Relaxed structures from a DFT study of interstitial H near the interface of SiO2 on Si(001) (model 2)

They can include metastable forms and reference structures, such as a clean host or a free molecule. Learned potentials proposed many of the starting structures, and made any amorphous part.

A periodic cell (H13O168Si334, charge +1), relaxed in HSE06:
515
Lattice="12.1738 12.1738 0 -12.1738 12.1738 0 0.0833 -0.0539 29.9199" pbc="T T T"
H -0.061 8.158 0.073
H -0.065 20.336 0.073
Si -3.122 6.938 0.224
Si -3.119 19.114 0.22
Si -5.143 10.735 0.544
Si 7.028 10.742 0.543
Si 4.106 5.244 0.671
O -4.333 7.918 0.691
O 7.84 7.915 0.697
Si 4.111 17.42 0.679
Si -11.249 12.561 0.824
Si 0.934 12.573 0.833
O -3.565 17.736 0.939
O -3.567 5.567 0.954
Si -2.122 3.004 1.109
O 3.892 6.79 1.087
Si -1.025 7.746 1.105
Si -2.1 15.166 1.094
O 3.89 18.967 1.086
Si -1.025 19.918 1.107
Si 0.012 4.094 1.23
O -10.133 11.418 1.165
O 2.047 11.423 1.172
H -8.643 13.381 1.15
H 3.529 13.392 1.172
Si -7.257 13.91 1.227
Si 4.915 13.924 1.242
Si 0.024 16.267 1.233
Si -1.259 11.63 1.278
Si 10.906 11.629 1.282
O 2.987 9.094 1.907
O 2.983 21.264 1.903
Si -4.863 8.838 1.955
Si 7.319 8.847 1.953
Si -6.017 12.211 2.22
Si 6.158 12.219 2.224
Si -3.415 16.748 2.229
Si 1.115 2.318 2.286
Si -3.439 4.585 2.255
Si 1.134 14.505 2.306
Si 3.545 7.647 2.425
Si -7.431 15.915 2.361
Si 4.743 15.927 2.378
Si 3.543 19.819 2.43
Si -0.133 6.063 2.479
Si -1.18 9.643 2.482
Si -9.662 10.553 2.466
Si 2.516 10.558 2.471
Si -2.245 13.314 2.493
Si 9.924 13.317 2.498
Si -0.128 18.236 2.479
Si -1.181 21.816 2.483
Si -6.585 7.999 3.521
Si 5.587 8.009 3.514
Si -5.411 16.402 3.506
Si 6.737 16.441 3.549
Si 2.955 2.959 3.646
Si -3.144 9.183 3.631
Si 9.03 9.187 3.635
Si -7.813 11.479 3.616
Si 4.359 11.495 3.622
Si -4.236 12.818 3.639
Si 7.932 12.832 3.648
Si 1.792 6.678 3.704
Si 2.96 15.175 3.683
Si 1.792 18.844 3.712
Si -1.902 5.454 3.841
Si 0.637 10.216 3.839
Si -1.903 17.625 3.835
Si 0.636 22.387 3.839
Si -0.524 1.808 3.885
Si -0.523 13.983 3.881
Si -5.975 18.281 4.835
Si -6.045 6.121 4.904
Si 2.341 4.786 4.994
Si -7.235 9.706 5.028
Si 4.954 9.72 5.03
Si -3.68 10.985 5.027
Si 8.496 10.995 5.027
Si -8.497 13.315 4.972
Si 3.682 13.339 4.981
Si -4.854 14.632 4.993
Si 7.309 14.649 5
Si -2.543 7.348 5.053
Si 0.047 12.103 5.136
Si 2.391 17.006 5.054
Si -2.539 19.522 5.051
Si 0.047 24.272 5.133
Si -1.203 3.65 5.168
Si 1.209 8.418 5.18
Si -1.198 15.824 5.165
Si 1.221 20.595 5.176
Si 4.391 5.173 6.074
Si -6.672 13.952 6.338
Si 4.29 17.65 6.311
Si -4.322 6.696 6.413
Si -0.687 7.891 6.441
Si -9.071 9.087 6.409
Si 3.074 9.175 6.387
Si -5.466 10.342 6.41
Si 6.709 10.372 6.418
Si -1.839 11.537 6.409
Si 10.337 11.537 6.411
Si -10.28 12.725 6.418
Si 1.886 12.764 6.417
Si 5.488 14.006 6.356
Si -3.057 15.199 6.428
Si 9.111 15.203 6.435
Si -4.317 18.867 6.417
Si -0.677 20.059 6.439
Si 0.616 4.258 6.502
Si 0.616 16.451 6.49
H 4.031 6.405 7.019
Si -6.071 12.158 7.747
Si 6.096 12.195 7.747
Si -7.266 15.755 7.736
Si 4.881 15.834 7.72
Si 3.679 19.44 7.748
Si 1.248 2.381 7.772
Si -3.676 4.868 7.769
Si -0.046 6.09 7.813
Si -4.896 8.52 7.775
Si 7.282 8.537 7.763
Si -1.243 9.731 7.79
Si -9.692 10.912 7.777
Si 2.464 10.969 7.795
Si -2.434 13.363 7.766
Si 9.739 13.364 7.765
Si 1.247 14.586 7.778
Si -3.663 17.038 7.765
Si -0.032 18.266 7.821
Si -1.236 21.9 7.784
Si 3.57 7.59 7.999
Si -0.592 1.772 9.121
Si 3.057 3.028 9.116
Si -6.713 7.914 9.135
Si -3.071 9.118 9.13
Si 9.11 9.117 9.129
Si 0.608 10.344 9.123
Si -7.884 11.566 9.121
Si 4.293 11.589 9.128
Si -4.251 12.754 9.112
Si 7.923 12.76 9.116
Si -0.591 13.955 9.119
Si 3.068 15.217 9.118
Si -5.473 16.424 9.125
Si 6.685 16.422 9.128
Si 1.833 18.89 9.122
Si 0.62 22.503 9.116
Si -1.861 5.457 9.16
Si 1.758 6.717 9.195
Si 5.519 7.966 9.208
Si -1.852 17.635 9.158
Si -1.229 3.595 10.46
Si 2.45 4.865 10.468
Si -6.077 6.098 10.476
Si 6.097 6.088 10.489
Si -2.451 7.317 10.492
Si 1.198 8.569 10.548
Si -7.305 9.754 10.49
Si 4.873 9.804 10.532
Si -3.649 10.945 10.493
Si 8.528 10.947 10.489
Si 0.015 12.143 10.518
Si -8.504 13.372 10.493
Si 3.666 13.389 10.499
Si -4.885 14.559 10.465
Si 7.289 14.564 10.466
Si -1.23 15.773 10.463
Si 2.441 17.051 10.456
Si -2.448 19.489 10.49
Si 1.226 20.708 10.506
Si 0.021 24.304 10.509
Si 0.598 4.247 11.785
Si 4.273 5.483 11.827
Si -5.481 10.369 11.838
Si -3.056 15.133 11.808
Si 9.118 15.132 11.809
Si 0.601 16.425 11.783
Si 4.273 17.658 11.814
Si -4.267 6.729 11.851
Si -0.652 7.945 11.874
Si -9.131 9.188 11.863
Si 3.042 9.198 11.882
Si 6.71 10.391 11.863
Si -1.815 11.504 11.872
Si 10.366 11.5 11.868
Si -10.316 12.737 11.871
Si 1.857 12.743 11.875
Si -6.688 13.963 11.864
Si 5.487 13.97 11.869
Si -4.26 18.904 11.854
Si -0.629 20.113 11.85
Si 1.248 2.439 13.131
Si -3.672 4.821 13.082
Si -0.052 6.069 13.125
Si 3.688 7.341 13.141
Si 1.246 14.619 13.132
Si -3.672 16.994 13.084
Si -0.052 18.243 13.121
Si 3.688 19.512 13.133
Si -4.824 8.603 13.212
Si 7.351 8.604 13.216
Si -2.467 13.309 13.206
Si 9.711 13.307 13.202
Si -7.268 15.827 13.172
Si 4.904 15.835 13.17
Si -1.202 9.732 13.333
Si -9.743 10.944 13.343
Si -6.142 12.124 13.26
Si 6.035 12.141 13.275
Si -1.192 21.895 13.318
Si 2.427 10.956 13.356
Si -0.576 1.791 14.437
Si 1.799 6.741 14.368
Si -0.578 13.968 14.438
Si 1.8 18.915 14.364
Si 3.081 3.037 14.486
Si -1.903 5.418 14.453
Si -6.657 7.962 14.499
Si 5.519 7.965 14.504
Si 3.081 15.214 14.485
Si -5.429 16.436 14.52
Si 6.745 16.438 14.519
Si -1.901 17.594 14.452
Si -4.304 12.689 14.591
Si 7.877 12.695 14.597
Si -3.048 9.17 14.7
Si 9.136 9.167 14.695
Si -7.909 11.498 14.743
Si 0.598 10.35 14.768
Si 4.267 11.504 14.752
Si 0.601 22.52 14.759
Si 2.547 4.984 15.669
Si 2.545 17.159 15.669
Si -1.202 3.593 15.764
Si -5.817 6.204 15.794
Si -2.773 7.111 15.848
Si -4.774 14.611 15.842
Si 7.402 14.617 15.846
Si -1.204 15.769 15.765
Si -5.817 18.377 15.796
Si -2.772 19.284 15.848
Si -8.511 13.458 15.946
Si -0.022 0.146 16.003
Si 1.158 8.347 15.963
Si -0.025 12.325 16.008
Si 3.662 13.464 15.95
Si 1.159 20.52 15.959
Si -7.314 9.567 16.106
Si 4.861 9.57 16.11
Si 8.488 10.984 16.149
Si -3.692 10.986 16.152
O -4.303 6.654 16.409
O -4.303 18.828 16.408
Si 0.614 4.482 16.924
Si 0.613 16.658 16.926
Si 4.228 6.035 17
Si 4.228 18.209 16.999
Si -0.692 7.282 17.107
Si -0.691 19.458 17.106
Si -2.072 12.448 17.232
Si 10.106 12.447 17.231
Si -6.614 14.162 17.18
Si 5.561 14.164 17.183
Si -2.824 14.772 17.172
Si 9.352 14.772 17.174
Si 3.211 8.216 17.273
Si -10.383 13.098 17.329
Si 1.79 13.101 17.332
Si 3.211 20.389 17.272
Si -5.432 9.965 17.537
Si 6.746 9.965 17.537
O -0.058 5.847 17.561
O -0.058 18.023 17.563
O -6.86 15.517 18.041
O 5.318 15.518 18.046
H -10.014 11.973 18.223
H 2.159 11.974 18.223
O -6.17 13.025 18.239
O 6.003 13.025 18.24
Si 1.464 3.013 18.494
O -0.847 8.063 18.511
Si 1.464 15.19 18.495
O -0.847 20.242 18.508
O -3.042 3.361 18.632
O -3.048 15.534 18.63
Si 4.274 4.409 18.672
Si 4.275 16.584 18.672
O 2.997 8.496 18.88
O 2.998 20.671 18.879
O 2.897 3.616 19.001
Si -6.16 11.616 19.012
Si 6.016 11.615 19.013
O 2.899 15.791 19.001
O -2.238 10.161 19.148
O 9.934 10.162 19.151
Si -4.891 8.405 19.348
Si 7.283 8.404 19.348
O -3.34 7.862 19.417
Si -1.676 11.656 19.39
Si 10.499 11.656 19.389
O -3.34 20.035 19.416
O -5.916 7.138 19.495
O 6.257 7.138 19.493
Si -1.923 8.64 19.54
Si -1.924 20.814 19.539
O -7.643 11.375 19.621
O 4.533 11.371 19.622
O 0.491 2.95 19.784
O -0.11 11.701 19.846
O 0.494 15.129 19.787
O -0.109 23.875 19.846
O 4.883 4.944 20.067
O 4.882 17.119 20.068
O -5.111 11.705 20.245
O 7.065 11.706 20.246
Si -3.263 15.38 20.232
Si 8.912 15.382 20.234
Si 2.94 8.314 20.49
O -4.27 14.153 20.505
O 7.904 14.155 20.504
Si 2.94 20.489 20.489
Si 5.387 6.364 20.64
H -5.109 9.228 20.558
H 7.065 9.226 20.559
O -2.529 12.233 20.639
O 9.646 12.237 20.637
Si 5.387 18.539 20.642
O -9.844 12.194 20.797
O 2.33 12.193 20.794
O -1.846 2.887 20.932
O 1.446 7.894 20.937
O -1.846 15.059 20.927
O 1.446 20.07 20.937
O -3.917 4.495 20.971
O 4.076 7.26 20.987
O -1.191 8.651 20.966
Si -8.521 11.264 20.968
Si 3.653 11.263 20.967
Si -4.052 12.638 21.018
Si 8.124 12.641 21.017
O -3.917 16.668 20.969
O 4.076 19.435 20.988
O -1.192 20.823 20.965
Si -0.266 2.763 21.188
O -8.934 9.728 21.189
O 3.239 9.727 21.19
Si -11.42 12.111 21.168
Si 0.754 12.111 21.167
Si -0.266 14.938 21.188
Si 0.03 7.904 21.72
Si 0.03 20.077 21.719
O 0.184 1.323 21.758
O -0.458 6.372 21.819
O 0.184 13.498 21.756
O -0.454 18.545 21.816
O -5.854 5.989 21.919
O -5.854 18.163 21.916
O -7.63 11.701 22.231
O 4.542 11.701 22.232
O 0.124 3.855 22.291
O 0.636 10.989 22.292
O 0.119 16.027 22.295
Si -4.824 16.958 22.294
Si 7.35 16.959 22.296
O 0.633 23.162 22.292
H -4.234 12.506 22.464
H 7.943 12.509 22.463
O -5.584 15.591 22.739
O 6.592 15.591 22.743
Si -0.166 5.283 22.959
Si -0.166 17.458 22.959
O 0.127 8.635 23.169
O 0.123 20.808 23.169
O -3.919 5.215 23.574
Si 0.052 10.207 23.558
O -3.921 17.388 23.573
Si 0.05 22.381 23.558
O 1.147 5.776 23.734
O -7.19 13.735 23.734
O 4.983 13.737 23.733
O 1.147 17.95 23.735
O -1.459 10.735 23.803
O 10.713 10.737 23.806
Si -7.567 12.173 23.767
Si 4.605 12.176 23.767
O -1.36 5.291 24.027
O -1.362 17.471 24.025
Si -6.059 14.816 24.08
Si 6.114 14.816 24.083
O -9.014 11.918 24.439
O 3.159 11.919 24.441
Si -2.752 4.789 24.62
O -6.451 11.385 24.612
O 5.721 11.388 24.613
Si -2.753 16.965 24.618
O -2.627 3.179 24.754
O -3.962 10.624 24.785
O 8.209 10.625 24.787
O -4.841 14.042 24.828
O 7.33 14.041 24.833
O -2.625 15.355 24.752
O 0.977 10.495 24.86
O 0.977 22.666 24.858
O 3.228 5.221 25.034
O 5.602 6.349 24.959
O -5.848 8.868 24.964
O 6.321 8.872 24.965
Si -2.446 11.092 25.031
Si 9.725 11.091 25.034
O 3.227 17.397 25.038
O 5.603 18.52 24.962
O -6.704 15.912 25.062
O 5.467 15.911 25.065
Si 1.645 5.4 25.205
O -2.518 12.709 25.219
O 9.653 12.707 25.228
Si 1.644 17.574 25.208
Si -5.445 10.381 25.35
Si 6.726 10.385 25.352
Si -3.341 14.087 25.444
Si 8.83 14.087 25.45
Si 4.739 5.092 25.495
Si -9.786 10.98 25.493
Si 2.387 10.983 25.495
Si 4.738 17.265 25.499
O 0.973 3.977 25.635
O 0.97 16.151 25.636
Si -6.136 7.592 25.89
Si 6.036 7.594 25.889
O -8.868 9.712 25.896
O 3.303 9.714 25.899
O -2.988 5.466 26.076
O -2.989 17.644 26.073
O 1.267 6.617 26.209
O -1.863 10.193 26.239
O 10.306 10.186 26.239
O 1.264 18.791 26.211
O -9.275 14.608 26.576
O 2.901 14.615 26.572
O -4.815 7.234 26.747
O 7.358 7.238 26.744
O 0.44 1.559 26.847
Si 1.372 2.906 26.787
Si 1.374 15.082 26.789
O -7.334 7.9 26.927
O 4.837 7.898 26.927
O -10.042 11.756 26.883
O 2.133 11.758 26.886
O 0.441 13.735 26.854
O -5.512 10.537 26.98
O 6.656 10.544 26.982
O -3.405 14.378 27.029
O 8.766 14.382 27.035
O 4.741 5.141 27.111
O 4.74 17.316 27.115
H -8.556 14.821 27.176
H 3.616 14.81 27.182
Si -3.907 6.017 27.286
Si -8.45 8.993 27.29
Si 3.721 8.991 27.291
Si -3.907 18.196 27.283
O -0.159 8.505 27.509
O -0.161 20.677 27.513
Si 1.083 7.43 27.594
Si -1.047 9.877 27.582
Si 1.085 19.605 27.597
Si -1.05 22.048 27.582
Si -11.28 12.4 27.681
Si 0.897 12.403 27.688
O -4.867 16.978 27.774
O 7.304 16.973 27.773
O 2.418 8.29 27.936
O -0.169 11.207 27.875
O 2.419 20.468 27.934
O -0.174 23.38 27.868
O -6.743 15.079 28.094
O 5.424 15.079 28.1
O 1.153 3.691 28.167
O 1.157 15.868 28.168
Si -6.401 16.669 28.152
Si 5.77 16.669 28.157
O -7.753 10.036 28.327
O 4.419 10.032 28.332
O -6.675 12.452 28.283
O 5.482 12.453 28.292
Si -6.344 10.854 28.359
Si 5.823 10.857 28.361
O -3.04 6.579 28.54
O -2.886 12.319 28.525
O 9.29 12.326 28.529
Si -3.299 13.882 28.544
O -3.04 18.763 28.535
Si 8.867 13.887 28.55
O 0.908 6.28 28.741
O 0.915 18.456 28.746
O -2.166 9.783 28.775
O -2.17 21.959 28.775
Si -6.311 13.833 29.046
Si 5.852 13.834 29.055
O -10.907 12.897 29.181
O 1.274 12.9 29.187
Si 1.299 4.794 29.31
O -4.72 13.977 29.302
O 7.444 13.969 29.304
Si 1.308 16.969 29.313
O -2.322 2.648 29.425
O -2.304 14.811 29.411
Si -2.778 11.083 29.6
Si 9.394 11.087 29.6
O -6.697 17.286 29.608
O 5.481 17.287 29.613
O 2.859 4.739 29.792
O 2.868 16.91 29.793
